Simulation summary

| compound | space group | theory | result |
|---|---|---|---|
| ZrNi$_9$In$_2$ intermetallic | R-3m | DFT (r2SCAN) | product of resistivity and electron mean free path along the least favourable axis 14.8 ×10⁻¹⁶ Ω m²; transport spin polarization 6 % |
| lead selenide Pb$_6$Se$_5$ | C2/m | r²SCAN+rVV10 | product of resistivity and electron mean free path along the least favourable axis 173 ×10⁻¹⁶ Ω m² |
| Cu$_2$Ag$_8$In intermetallic | C2/m | DFT (r2SCAN) | product of resistivity and electron mean free path along the least favourable axis 11.1 ×10⁻¹⁶ Ω m² |
| PtAu$_{15}$ intermetallic | P-6m2 | DFT (r2SCAN) | product of resistivity and electron mean free path along the least favourable axis 10.7 ×10⁻¹⁶ Ω m² |
| gold bismuth antimonide Au$_2$BiSb$_2$ | R-3m | r²SCAN+rVV10 | product of resistivity and electron mean free path along the least favourable axis 14.9 ×10⁻¹⁶ Ω m² |
| Mg2Cu3Ge | R-3m | DFT (r2SCAN) | product of resistivity and electron mean free path along the least favourable axis 12.9 ×10⁻¹⁶ Ω m² |
| Ir$_3$ZnIn$_2$ intermetallic | P4/mmm | DFT (r2SCAN) | product of resistivity and electron mean free path along the least favourable axis 26.9 ×10⁻¹⁶ Ω m² |
| magnesium platinum germanide Mg$_7$PtGe$_2$ | P3m1 | DFT (r2SCAN) | product of resistivity and electron mean free path along the least favourable axis 31.6 ×10⁻¹⁶ Ω m² |